Relaxed structures from a DFT study of these cases:
- tris(methylcyclopentadienyl)yttrium adsorbed on a full inhibitor layer of aniline (bound by aniline → C6H6N* + ½ H2; 2.7 per nm²) on bare W(110)
- the reaction Y(MeCp)3 → C18H20Y* + H* (by C-H scission; Y(MeCp)3 = tris(methylcyclopentadienyl)yttrium) at a full inhibitor layer of aniline (bound by aniline → C6H6N* + ½ H2; 2.7 per nm²) on bare W(110)
- the reaction [C6H5N]H* + Y(MeCp)3 → [C6H5N]Y(MeCp)2* + MeCpH (Y(MeCp)3 = tris(methylcyclopentadienyl)yttrium) at a full inhibitor layer of aniline (bound by aniline → C6H6N* + ½ H2; 2.7 per nm²) on bare W(110)
- tris(methylcyclopentadienyl)yttrium adsorbed on a full inhibitor layer of aniline (bound by aniline → C6H6N* + ½ H2; 2.7 per nm²), less one molecule per cell, on bare W(110)
- the reaction Y(MeCp)3 → C18H20Y* + H* (by C-H scission; Y(MeCp)3 = tris(methylcyclopentadienyl)yttrium) at a full inhibitor layer of aniline (bound by aniline → C6H6N* + ½ H2; 2.7 per nm²), less one molecule per cell, on bare W(110)

They can include metastable forms and reference structures, such as a clean host or a free molecule. Learned potentials proposed many of the starting structures, and made any amorphous part.

A slab (C42H45N4W84Y), relaxed in r2SCAN+rVV10 with the first 42 atoms held:
176
Lattice="12.9382 0 0 -5.9863 11.47 0 0 0 30" pbc="T T F"
W 3.862 0.273 6
W 11.586 0.819 6
W 6.373 1.365 6
W 1.159 1.912 6
W 8.883 2.458 6
W 3.669 3.004 6
W -1.545 3.55 6
W 6.179 4.096 6
W 0.965 4.643 6
W 8.69 5.189 6
W 3.476 5.735 6
W -1.738 6.281 6
W 5.986 6.827 6
W 0.772 7.374 6
W 8.497 7.92 6
W 3.283 8.466 6
W -1.931 9.012 6
W 5.793 9.558 6
W 0.579 10.104 6
W -4.635 10.651 6
W 3.09 11.197 6
W 0 0 8.235
W 7.724 0.546 8.235
W 2.51 1.092 8.235
W 10.235 1.639 8.235
W 5.021 2.185 8.235
W -0.193 2.731 8.235
W 7.531 3.277 8.235
W 2.317 3.823 8.235
W 10.042 4.37 8.235
W 4.828 4.916 8.235
W -0.386 5.462 8.235
W 7.338 6.008 8.235
W 2.124 6.554 8.235
W -3.09 7.101 8.235
W 4.635 7.647 8.235
W -0.579 8.193 8.235
W 7.145 8.739 8.235
W 1.931 9.285 8.235
W -3.283 9.832 8.235
W 4.441 10.378 8.235
W -0.772 10.924 8.235
W 3.871 0.272 10.443
W 0.759 7.401 10.434
W 3.286 8.452 10.444
W 0.591 10.107 10.431
W 3.114 11.172 10.42
W 11.591 0.84 10.462
W 6.352 1.363 10.464
W 1.153 1.915 10.528
W 8.889 2.463 10.481
W 3.637 3.013 10.479
W -1.548 3.552 10.454
W 6.196 4.076 10.458
W 0.964 4.647 10.497
W 8.698 5.184 10.474
W 3.46 5.744 10.486
W -1.752 6.29 10.481
W 5.995 6.821 10.457
W 8.495 7.922 10.492
W -1.934 9.022 10.486
W 5.809 9.554 10.519
W -4.63 10.652 10.509
W 7.853 0.533 12.591
W 10.261 1.715 12.606
W 5.03 2.162 12.649
W 4.843 4.871 12.636
W -0.387 5.517 12.561
W 7.3 5.995 12.628
W -0.606 8.244 12.633
W -3.284 9.799 12.646
W 4.404 10.422 12.581
W 2.628 1.067 12.692
W -0.171 2.769 12.692
W 7.508 3.277 12.713
W 9.985 4.366 12.671
W 2.069 6.563 12.665
W -3.032 7.11 12.722
W 4.613 7.64 12.705
W 7.095 8.723 12.721
W 1.921 9.243 12.668
W -0.69 10.932 12.698
W 12.785 0.002 12.832
W 2.288 3.906 12.86
N 6.28 2.153 14.36
N 2.702 5.567 14.422
N 1.01 3.143 14.473
N 9.908 5.7 14.456
C 6.617 0.752 14.557
C 4.073 6.01 14.589
C -5.104 10.396 14.643
C -3.754 11.061 14.587
C 8.033 0.474 14.75
C 1.013 1.745 14.707
C 0.076 9.811 14.747
C 2.454 10.534 14.672
C 2.286 1.051 14.81
C 5.061 4.971 14.817
C 6.471 5.371 14.815
H 8.991 5.481 14.829
C 6.856 6.762 14.822
C 5.79 7.782 14.791
C 1.503 9.458 14.845
C -0.383 11.197 14.838
C 4.39 7.4 14.867
C -0.227 1.097 15.017
H 7.879 9.375 15.025
H 3.477 10.343 15.021
H -0.717 6.957 15.066
H -2.968 10.512 15.116
C 6.67 11.157 15.078
H 6.023 2.648 15.214
H 0.606 3.701 15.225
H -0.611 9.08 15.18
H 8.642 1.177 15.309
H 11.864 1.702 15.321
H 7.151 4.683 15.314
H 2.169 5.499 15.289
H 6.008 8.71 15.306
H 4.753 4.099 15.384
H 7.752 7.017 15.38
H 3.679 8.031 15.387
H -1.25 11.445 15.442
H 3.017 1.461 15.501
C -2.1 5.372 15.471
H 1.763 8.616 15.479
H 5.827 10.665 15.545
C -0.914 6.082 15.677
H 9.648 3.723 16.164
C 10.559 4.293 16.328
H 3.069 3.533 16.469
H 7.587 2.889 16.694
C -0.033 5.713 16.694
H 0.859 6.306 16.864
H 5.321 1.475 17.033
H 5.781 6.901 17.094
C -1.499 3.931 17.336
C 3.074 3.782 17.523
C -0.308 4.635 17.525
H 3.197 6.014 17.505
C 7.161 2.582 17.639
H 8.147 5.749 17.713
H 3.403 0.873 17.847
C 5.972 1.833 17.817
H 1.689 1.218 17.964
H 11.198 3.089 17.976
C 3.093 5.095 18.066
C 6.122 6.632 18.082
H 0.386 4.359 18.309
C 2.655 1.393 18.449
C 7.359 6.013 18.407
C 2.913 2.858 18.579
C 7.742 2.782 18.909
Y 5.426 4.207 18.85
H 8.664 3.305 19.103
C 5.813 1.602 19.198
C 5.425 6.855 19.283
H 2.621 0.912 19.428
H 4.456 7.32 19.371
C 2.976 4.981 19.466
H 5.016 1.04 19.663
C 2.901 3.6 19.781
C 7.421 5.844 19.806
C 6.905 2.196 19.883
H 9.429 5.097 19.958
H 2.946 5.791 20.178
C 6.195 6.326 20.341
C 8.623 5.448 20.603
H 2.772 3.18 20.771
H 9.006 6.313 21.152
H 8.41 4.67 21.339
C 7.148 2.137 21.361
H 5.95 6.377 21.395
H 8.195 2.338 21.591
H 6.903 1.148 21.753
H 6.547 2.858 21.927

A slab (C42H45N4W84Y), relaxed in r2SCAN+rVV10 with the first 42 atoms held:
176
Lattice="12.9382 0 0 -5.9863 11.47 0 0 0 30" pbc="T T F"
W 3.862 0.273 6
W 11.586 0.819 6
W 6.373 1.365 6
W 1.159 1.912 6
W 8.883 2.458 6
W 3.669 3.004 6
W -1.545 3.55 6
W 6.179 4.096 6
W 0.965 4.643 6
W 8.69 5.189 6
W 3.476 5.735 6
W -1.738 6.281 6
W 5.986 6.827 6
W 0.772 7.374 6
W 8.497 7.92 6
W 3.283 8.466 6
W -1.931 9.012 6
W 5.793 9.558 6
W 0.579 10.104 6
W -4.635 10.651 6
W 3.09 11.197 6
W 0 0 8.235
W 7.724 0.546 8.235
W 2.51 1.092 8.235
W 10.235 1.639 8.235
W 5.021 2.185 8.235
W -0.193 2.731 8.235
W 7.531 3.277 8.235
W 2.317 3.823 8.235
W 10.042 4.37 8.235
W 4.828 4.916 8.235
W -0.386 5.462 8.235
W 7.338 6.008 8.235
W 2.124 6.554 8.235
W -3.09 7.101 8.235
W 4.635 7.647 8.235
W -0.579 8.193 8.235
W 7.145 8.739 8.235
W 1.931 9.285 8.235
W -3.283 9.832 8.235
W 4.441 10.378 8.235
W -0.772 10.924 8.235
W 3.871 0.272 10.445
W 0.758 7.402 10.434
W 3.286 8.452 10.444
W 0.589 10.108 10.433
W 3.114 11.171 10.419
W 11.592 0.839 10.461
W 6.351 1.363 10.464
W 1.154 1.915 10.528
W 8.888 2.462 10.478
W 3.637 3.013 10.481
W -1.548 3.551 10.452
W 6.197 4.076 10.459
W 0.964 4.647 10.497
W 8.697 5.183 10.473
W 3.46 5.744 10.486
W -1.752 6.29 10.481
W 5.996 6.821 10.459
W 8.496 7.922 10.492
W -1.934 9.022 10.487
W 5.809 9.553 10.518
W -4.629 10.652 10.508
W 7.853 0.531 12.591
W 10.261 1.712 12.603
W 4.845 4.872 12.636
W -0.387 5.518 12.56
W 7.301 5.995 12.633
W -0.602 8.242 12.636
W -3.283 9.799 12.647
W 4.405 10.42 12.578
W 2.63 1.066 12.697
W 5.031 2.162 12.652
W -0.173 2.768 12.688
W 7.509 3.278 12.71
W 9.985 4.364 12.665
W 2.067 6.564 12.666
W -3.033 7.108 12.72
W 4.614 7.637 12.707
W 7.097 8.726 12.716
W 1.919 9.246 12.669
W -0.69 10.931 12.703
W 12.789 0.005 12.83
W 2.286 3.906 12.86
N 6.289 2.163 14.362
N 2.694 5.569 14.423
N 9.933 5.683 14.443
N 1.009 3.137 14.466
C 6.627 0.764 14.56
C 4.066 6.007 14.591
C -5.096 10.389 14.638
C -3.744 11.055 14.589
C 1.018 1.736 14.696
C 2.457 10.539 14.672
C 8.042 0.481 14.751
C 2.293 1.047 14.813
C 5.049 4.964 14.82
C 6.459 5.355 14.828
H 9.025 5.465 14.841
C 6.853 6.738 14.837
C 5.797 7.766 14.796
C 1.502 9.467 14.847
C 0.076 9.828 14.762
C -0.376 11.214 14.846
C 4.393 7.396 14.87
C -0.221 1.086 15.01
H 7.886 9.367 15.019
H 3.481 10.345 15.017
H -2.961 10.508 15.124
C 6.677 11.147 15.073
H 6.039 2.658 15.218
H 0.614 3.689 15.227
H -0.855 7.114 15.189
H -0.611 9.104 15.203
H 8.655 1.185 15.306
H 11.871 1.691 15.315
H 7.14 4.651 15.3
H 2.153 5.516 15.287
H 6.021 8.696 15.304
H 4.743 -0.001 15.446
H 4.738 4.086 15.374
C -2.039 5.355 15.43
H 7.758 6.991 15.382
H 3.685 8.032 15.386
H 3.016 1.456 15.512
H 1.763 8.621 15.475
H 5.835 10.654 15.539
C -0.948 6.175 15.72
H 9.897 3.528 15.943
C 10.735 4.178 16.18
H 3.101 3.544 16.398
C -0.05 5.829 16.73
H 7.633 3.025 16.826
H 0.769 6.5 16.966
H 5.388 1.559 17.083
C -1.317 3.846 17.191
H 8.45 5.328 17.158
H 5.984 7.195 17.288
C 3.056 3.822 17.442
H 3.159 6.057 17.37
C -0.226 4.67 17.474
H 8.954 6.942 17.634
C 7.168 2.727 17.756
H -1.475 2.938 17.765
H 3.413 0.931 17.864
H 1.689 1.25 17.878
C 5.99 1.95 17.89
C 3.036 5.151 17.949
C 8.574 5.99 18.018
H 0.471 4.416 18.262
C 6.131 6.83 18.295
C 2.624 1.454 18.41
C 2.854 2.927 18.512
H 9.357 5.561 18.643
C 7.304 6.189 18.78
Y 5.325 4.329 18.872
C 7.677 2.97 19.049
C 5.767 1.744 19.267
H 8.571 3.527 19.282
C 2.838 5.072 19.342
H 4.26 7.45 19.307
H 2.543 1 19.399
C 5.228 6.978 19.365
H 4.959 1.176 19.705
C 2.769 3.701 19.692
C 6.806 2.384 19.993
H 2.758 5.899 20.029
C 7.084 5.899 20.142
C 5.794 6.37 20.504
H 2.595 3.306 20.685
H 7.797 5.43 20.804
C 6.996 2.341 21.477
H 5.353 6.323 21.491
H 7.537 1.438 21.774
H 7.573 3.196 21.834
H 6.042 2.331 22.009

A slab (C42H45N4W84Y), relaxed in r2SCAN+rVV10 with the first 42 atoms held:
176
Lattice="12.9382 0 0 -5.9863 11.47 0 0 0 30" pbc="T T F"
W 3.862 0.273 6
W 11.586 0.819 6
W 6.373 1.365 6
W 1.159 1.912 6
W 8.883 2.458 6
W 3.669 3.004 6
W -1.545 3.55 6
W 6.179 4.096 6
W 0.965 4.643 6
W 8.69 5.189 6
W 3.476 5.735 6
W -1.738 6.281 6
W 5.986 6.827 6
W 0.772 7.374 6
W 8.497 7.92 6
W 3.283 8.466 6
W -1.931 9.012 6
W 5.793 9.558 6
W 0.579 10.104 6
W -4.635 10.651 6
W 3.09 11.197 6
W 0 0 8.235
W 7.724 0.546 8.235
W 2.51 1.092 8.235
W 10.235 1.639 8.235
W 5.021 2.185 8.235
W -0.193 2.731 8.235
W 7.531 3.277 8.235
W 2.317 3.823 8.235
W 10.042 4.37 8.235
W 4.828 4.916 8.235
W -0.386 5.462 8.235
W 7.338 6.008 8.235
W 2.124 6.554 8.235
W -3.09 7.101 8.235
W 4.635 7.647 8.235
W -0.579 8.193 8.235
W 7.145 8.739 8.235
W 1.931 9.285 8.235
W -3.283 9.832 8.235
W 4.441 10.378 8.235
W -0.772 10.924 8.235
W 3.87 0.273 10.431
W 0.752 7.4 10.439
W 3.282 8.45 10.443
W 0.587 10.108 10.42
W 3.114 11.168 10.41
W 11.594 0.84 10.456
W 6.358 1.374 10.455
W 1.161 1.917 10.518
W 8.892 2.476 10.487
W 3.645 3.02 10.475
W -1.539 3.561 10.46
W 6.208 4.088 10.468
W 0.965 4.642 10.493
W 8.709 5.195 10.511
W 3.458 5.747 10.486
W -1.759 6.271 10.481
W 5.999 6.817 10.469
W 8.492 7.905 10.491
W -1.939 9.01 10.485
W 5.803 9.547 10.505
W -4.629 10.652 10.498
W 7.839 0.534 12.565
W 10.268 1.654 12.567
W 5.023 2.165 12.635
W 4.847 4.877 12.642
W -0.441 5.521 12.564
W -0.596 8.243 12.604
W -3.278 9.819 12.616
W 4.403 10.415 12.581
W 2.625 1.082 12.681
W -0.125 2.762 12.702
W 7.518 3.257 12.726
W 7.32 6.027 12.695
W 2.054 6.572 12.653
W 4.611 7.633 12.719
W 7.068 8.744 12.689
W 1.922 9.254 12.674
W -0.692 10.942 12.679
W 9.988 4.337 12.822
W -3.06 7.119 12.843
W 6.819 11.454 12.798
W 2.273 3.921 12.878
H 11.136 2.982 13.636
N 6.2 2.139 14.372
N 2.598 5.607 14.429
C 6.547 0.74 14.511
N 1.062 3.117 14.508
C 3.973 6.017 14.594
C -5.078 10.368 14.615
C -3.726 11.027 14.56
C 7.967 0.506 14.702
C 1.085 1.718 14.72
C 0.119 9.797 14.672
C 2.461 10.595 14.654
C 2.339 1.012 14.818
C 4.894 4.923 14.815
C 6.309 5.25 14.803
C 5.778 7.686 14.83
C 1.548 9.489 14.828
C -0.411 11.157 14.806
C 6.782 6.607 14.876
C 4.362 7.384 14.89
N -3.021 7.495 14.873
C -0.161 1.073 14.972
C 9.302 3.847 15.035
H 7.872 9.35 15.009
H 3.492 10.456 15.009
C 6.707 11.14 15.043
H 8.338 3.318 15.078
H -0.532 9.03 15.08
H -2.93 10.461 15.057
H 8.526 1.273 15.205
H 5.95 2.606 15.245
H 0.576 3.632 15.242
H -0.615 6.344 15.181
H -3.908 7.896 15.155
H 11.937 1.679 15.274
H 6.962 4.517 15.258
H 9.094 4.891 15.292
H 2.053 5.584 15.288
H 6.047 8.61 15.329
H 4.528 4.065 15.373
H 3.671 8.058 15.381
H 3.099 1.411 15.482
H 7.638 6.762 15.524
H 1.808 8.668 15.489
H 5.853 10.662 15.506
H -1.25 11.357 15.465
C -2.128 7.678 15.918
C -0.879 7.036 15.978
C 10.204 3.265 16.084
H 9.676 1.086 16.425
H -1.588 5.072 16.609
C 10.257 1.956 16.678
C -1.746 4.02 16.757
H 0.969 6.786 17.029
C 0.015 7.304 17.004
C -2.443 8.572 16.96
H -3.418 9.052 16.963
H 8.879 6.06 17.084
H 7.072 0.238 17.159
H 6.157 1.727 17.419
H 6.191 4.396 17.623
C 11.278 1.932 17.662
C -1.096 3.22 17.725
H 5.987 6.131 17.71
C 6.597 0.857 17.92
C -0.289 8.233 17.995
C -1.534 8.855 17.967
C 8.835 5.811 18.134
H 11.579 1.067 18.235
H 5.761 0.281 18.329
C 6.287 5.258 18.296
H -0.298 3.541 18.382
H 3.305 11.386 18.591
Y 9.317 3.307 18.709
H -1.808 9.558 18.746
C 7.67 5.416 18.85
H -2.003 6.135 18.791
H 0.421 8.457 18.781
C 7.562 1.241 18.995
C -3.015 5.847 19.032
H 5.563 5.121 19.1
C 8.827 0.659 19.223
C 7.33 2.167 20.045
H 6.432 2.755 20.171
C 8.057 5.219 20.191
C 9.446 5.454 20.303
C 9.384 1.229 20.388
H 10.341 0.979 20.826
C 8.448 2.154 20.908
H 7.399 4.908 20.989
H 10.029 5.398 21.212
H 8.567 2.74 21.806

A slab (C42H45N4W84Y), relaxed in r2SCAN+rVV10 with the first 42 atoms held:
176
Lattice="12.9382 0 0 -5.9863 11.47 0 0 0 30" pbc="T T F"
W 3.862 0.273 6
W 11.586 0.819 6
W 6.373 1.365 6
W 1.159 1.912 6
W 8.883 2.458 6
W 3.669 3.004 6
W -1.545 3.55 6
W 6.179 4.096 6
W 0.965 4.643 6
W 8.69 5.189 6
W 3.476 5.735 6
W -1.738 6.281 6
W 5.986 6.827 6
W 0.772 7.374 6
W 8.497 7.92 6
W 3.283 8.466 6
W -1.931 9.012 6
W 5.793 9.558 6
W 0.579 10.104 6
W -4.635 10.651 6
W 3.09 11.197 6
W 0 0 8.235
W 7.724 0.546 8.235
W 2.51 1.092 8.235
W 10.235 1.639 8.235
W 5.021 2.185 8.235
W -0.193 2.731 8.235
W 7.531 3.277 8.235
W 2.317 3.823 8.235
W 10.042 4.37 8.235
W 4.828 4.916 8.235
W -0.386 5.462 8.235
W 7.338 6.008 8.235
W 2.124 6.554 8.235
W -3.09 7.101 8.235
W 4.635 7.647 8.235
W -0.579 8.193 8.235
W 7.145 8.739 8.235
W 1.931 9.285 8.235
W -3.283 9.832 8.235
W 4.441 10.378 8.235
W -0.772 10.924 8.235
W 3.869 0.273 10.431
W 0.753 7.4 10.436
W 3.281 8.448 10.442
W 0.586 10.107 10.422
W 3.114 11.168 10.416
W 11.59 0.839 10.453
W 6.359 1.37 10.457
W 1.152 1.919 10.529
W 8.892 2.474 10.488
W 3.644 3.015 10.473
W -1.539 3.559 10.469
W 6.208 4.085 10.466
W 0.967 4.644 10.496
W 8.707 5.192 10.503
W 3.461 5.747 10.481
W -1.756 6.271 10.482
W 5.998 6.815 10.468
W 8.49 7.902 10.488
W -1.94 9.009 10.482
W 5.801 9.545 10.505
W -4.629 10.648 10.496
W 7.833 0.524 12.576
W 10.267 1.649 12.569
W 5.021 2.161 12.637
W 4.845 4.872 12.636
W -0.437 5.515 12.579
W -0.601 8.229 12.6
W -3.288 9.819 12.62
W 4.397 10.404 12.584
W 2.625 1.073 12.683
W -0.126 2.726 12.724
W 7.525 3.251 12.718
W 7.326 6.016 12.695
W 2.05 6.559 12.651
W 4.615 7.633 12.717
W 7.076 8.734 12.683
W 1.919 9.248 12.677
W -0.698 10.937 12.68
W 10.01 4.311 12.794
W -3.072 7.126 12.83
W 6.807 11.459 12.79
W 2.295 3.918 12.857
H -1.211 4.21 13.718
N 6.186 2.122 14.375
N 2.615 5.599 14.423
C 6.53 0.72 14.512
N 1.118 3.119 14.495
C 3.989 6.011 14.592
C -5.076 10.377 14.624
C -3.719 11.02 14.577
C 7.951 0.489 14.712
C 1.127 1.725 14.721
C 0.105 9.775 14.668
C 2.445 10.578 14.671
C 2.359 1 14.834
C 4.917 4.92 14.809
C 6.333 5.254 14.819
C 5.78 7.687 14.834
C 1.534 9.469 14.832
C -0.427 11.136 14.807
C -0.149 1.107 14.909
C 6.787 6.614 14.885
C 4.367 7.379 14.891
N -3.022 7.477 14.867
C 9.394 3.697 14.984
H 7.857 9.367 15.037
H 3.474 10.438 15.029
C 6.703 11.166 15.007
H 8.391 3.25 15.056
H -3.901 7.9 15.142
H -0.547 9.004 15.071
H -2.931 10.443 15.071
H 8.497 1.252 15.233
H 11.966 1.726 15.235
H 5.954 2.594 15.25
H 0.627 3.644 15.219
H 9.258 4.766 15.207
H -0.628 6.297 15.183
H 6.994 4.526 15.274
H 2.072 5.561 15.284
H 6.044 8.617 15.326
H 4.549 4.059 15.362
H 3.67 8.048 15.379
H 3.148 1.408 15.457
H 7.655 6.783 15.512
H 1.793 8.642 15.484
H 5.854 10.706 15.496
H -1.262 11.333 15.471
C -2.138 7.634 15.923
C -0.895 6.981 15.985
C 10.268 3.109 16.054
H 9.727 0.932 16.386
H -1.513 4.912 16.581
C 10.3 1.803 16.656
C -1.686 3.861 16.738
H 8.869 5.896 17.007
H 0.948 6.714 17.04
C -0.005 7.236 17.018
C -2.455 8.517 16.974
H -3.427 9.003 16.976
H 7.057 0.133 17.153
H 6.137 1.613 17.444
H 6.187 4.211 17.641
C 11.308 1.776 17.651
C -1.057 3.059 17.718
H 5.998 5.951 17.651
C 6.593 0.742 17.928
C -0.31 8.155 18.018
C -1.551 8.783 17.99
C 8.843 5.662 18.061
H 11.596 0.911 18.231
H 5.77 0.156 18.349
C 6.299 5.103 18.272
H -0.264 3.375 18.383
H 3.303 11.253 18.564
Y 9.345 3.171 18.671
H -1.99 6.011 18.685
C 7.69 5.275 18.802
H 0.398 8.366 18.81
H -1.826 9.478 18.774
C 9.942 5.72 18.943
C 7.576 1.123 18.988
H 5.583 5.008 19.09
C 8.84 0.532 19.201
C 7.365 2.053 20.039
C 8.097 5.101 20.139
H 6.474 2.648 20.175
C 9.486 5.346 20.228
C 9.417 1.1 20.357
H 10.377 0.844 20.782
C 8.495 2.034 20.887
H 7.453 4.801 20.952
H 10.082 5.309 21.129
H 8.63 2.622 21.782

A slab (C42H45N4W84Y), relaxed in r2SCAN+rVV10 with the first 42 atoms held:
176
Lattice="12.9382 0 0 -5.9863 11.47 0 0 0 30" pbc="T T F"
W 3.862 0.273 6
W 11.586 0.819 6
W 6.373 1.365 6
W 1.159 1.912 6
W 8.883 2.458 6
W 3.669 3.004 6
W -1.545 3.55 6
W 6.179 4.096 6
W 0.965 4.643 6
W 8.69 5.189 6
W 3.476 5.735 6
W -1.738 6.281 6
W 5.986 6.827 6
W 0.772 7.374 6
W 8.497 7.92 6
W 3.283 8.466 6
W -1.931 9.012 6
W 5.793 9.558 6
W 0.579 10.104 6
W -4.635 10.651 6
W 3.09 11.197 6
W 0 0 8.235
W 7.724 0.546 8.235
W 2.51 1.092 8.235
W 10.235 1.639 8.235
W 5.021 2.185 8.235
W -0.193 2.731 8.235
W 7.531 3.277 8.235
W 2.317 3.823 8.235
W 10.042 4.37 8.235
W 4.828 4.916 8.235
W -0.386 5.462 8.235
W 7.338 6.008 8.235
W 2.124 6.554 8.235
W -3.09 7.101 8.235
W 4.635 7.647 8.235
W -0.579 8.193 8.235
W 7.145 8.739 8.235
W 1.931 9.285 8.235
W -3.283 9.832 8.235
W 4.441 10.378 8.235
W -0.772 10.924 8.235
W -1.545 3.553 10.439
W 6.183 4.06 10.447
W 0.767 7.402 10.43
W 3.282 8.456 10.45
W 0.593 10.114 10.435
W 3.097 11.176 10.445
W 3.882 0.302 10.467
W 11.586 0.84 10.453
W 6.359 1.353 10.478
W 1.157 1.915 10.526
W 8.882 2.451 10.471
W 3.659 3.005 10.526
W 0.971 4.644 10.493
W 8.709 5.198 10.452
W 3.466 5.739 10.493
W -1.751 6.285 10.468
W 5.991 6.823 10.459
W 8.493 7.921 10.482
W -1.94 9.014 10.466
W 5.801 9.557 10.517
W -4.636 10.649 10.501
W 10.258 1.702 12.567
W 7.547 3.288 12.57
W -0.382 5.503 12.557
W 7.311 6.029 12.6
W -0.611 8.2 12.595
W -3.296 9.77 12.608
W 4.388 10.425 12.596
W -0.729 10.915 12.643
W 7.8 0.565 12.715
W 2.59 1.048 12.682
W -0.177 2.767 12.681
W 10.021 4.385 12.657
W 4.894 4.818 12.653
W 2.073 6.557 12.652
W -3.035 7.098 12.721
W 4.601 7.662 12.7
W 7.075 8.712 12.739
W 1.912 9.279 12.692
W 12.763 0.006 12.819
W 2.282 3.895 12.849
W 5.095 2.125 13.015
N 2.688 5.553 14.405
N 0.992 3.112 14.464
N 9.95 5.668 14.472
C -3.884 11.004 14.541
C 4.058 5.991 14.574
C 0.052 9.538 14.561
C -5.246 10.376 14.592
C 0.961 1.715 14.708
C 6.456 5.391 14.697
C 6.121 0.57 14.756
C 2.206 0.979 14.789
C 5.058 4.959 14.791
C 6.835 6.795 14.794
C 5.745 7.783 14.841
C 1.489 9.406 14.836
C 2.234 10.648 14.796
C -0.63 10.811 14.777
C 7.582 0.491 14.882
H 9.038 5.439 14.854
C 4.364 7.372 14.879
H -0.564 8.682 14.875
H 7.732 9.343 14.949
C -0.302 1.098 14.995
N 5.414 1.78 14.974
H -0.662 6.903 15.043
C 6.545 11.157 15.046
H 7.17 4.685 15.113
H -3.135 10.399 15.063
H 0.575 3.678 15.201
H 3.263 10.615 15.162
H 11.797 1.727 15.273
H 2.146 5.512 15.267
H -1.574 10.849 15.296
H 8.1 1.298 15.384
H 3.01 1.364 15.408
H 4.819 4.082 15.366
H 7.725 7.024 15.376
H 3.628 8 15.362
H 5.942 8.704 15.372
C -2.037 5.325 15.466
H 1.818 8.601 15.487
H 5.682 10.685 15.498
C -0.853 6.042 15.667
H 2.888 3.548 15.955
H 9.764 3.63 16.137
H 6.929 3.157 16.265
C 10.658 4.223 16.304
C 0.041 5.688 16.678
H 0.923 6.3 16.842
C 3.141 3.397 16.994
H 0.76 10.308 17.043
H -1.911 9.969 17.159
C 7.369 3.261 17.254
C -1.382 3.868 17.3
H 8.156 5.243 17.321
Y 5.035 1.629 17.394
H 4.677 4.952 17.373
C -0.212 4.6 17.502
H 8.22 1.285 17.556
H 1.812 1.704 17.573
C 4.099 4.117 17.739
C 2.584 2.412 17.843
C 0.101 10.674 17.816
C 8.067 2.296 17.909
H 11.341 3.008 17.923
C -1.302 10.509 17.869
C 7.589 4.558 17.971
H 6.682 5.105 18.242
H 0.49 4.322 18.278
C 0.483 11.378 18.979
C 3.181 2.557 19.115
C 8.679 2.854 19.102
C 4.133 3.596 19.06
C -1.77 11.11 19.06
C 8.424 4.181 19.156
H 7.479 0.133 19.289
H -2.799 11.126 19.392
H 9.517 5.93 19.687
C 5.319 0.179 19.758
H 9.275 2.296 19.812
H 2.948 1.973 19.991
H 5.985 3.74 20.192
C 4.955 4.109 20.204
H 5.003 5.201 20.186
C 8.891 5.168 20.16
H 8.049 5.693 20.621
H 9.473 4.691 20.948
C 5.332 0.754 21.137
H 4.518 3.812 21.157
H 6.13 1.489 21.261
H 4.39 1.237 21.396
H -0.486 11.435 21.877
